Calculated properties

r²SCAN+rVV10 run on Rb3Y3PuSe8 (space group R-3m, No. 166) finished: Pu magnetic moment = 4.19 μ_B
r²SCAN run on Th6Mn23-type Zr6Fe23 finished: Zr magnetic moment = -0.66 μ_B
r²SCAN run on Na3Cr3NbS8 (space group R-3m) finished: Cr magnetic moment = 2.71 μ_B, Nb magnetic moment = -0.53 μ_B
r²SCAN+rVV10 run on La6MnTe2 (space group P-62m, No. 189) finished: Mn magnetic moment = 3.98 μ_B
r²SCAN run on VFe2 (space group I4/mmm) finished: V magnetic moment = -1.38 μ_B, Fe magnetic moment = 2.64 μ_B
r²SCAN run on Na3ScU2S6 (space group C2/m, No. 12) finished: Sc magnetic moment = 0.15 μ_B, U magnetic moment = 2.50 μ_B
r²SCAN+U run on BaCr3(BO3)4 (space group R32, No. 155) finished: Cr magnetic moment = 2.22 μ_B
r²SCAN+U run on Hf2MoO6 (space group P-1, No. 2) finished: Mo magnetic moment = 1.15 μ_B
r²SCAN+rVV10 run on LiNpCl6 (space group R-3, No. 148) finished: Np magnetic moment = 2.16 μ_B, Cl magnetic moment = -0.06 μ_B
r²SCAN run on Ti3FeRh4 (space group C2/m, No. 12) finished: Fe magnetic moment = 3.09 μ_B
r²SCAN run on Na3MnV3S8 (space group R-3m, No. 166) finished: Mn magnetic moment = 3.32 μ_B, V magnetic moment = 1.70 μ_B
r²SCAN+U run on CaNiF4 (space group C2/c, No. 15) finished: Ni magnetic moment = 1.74 μ_B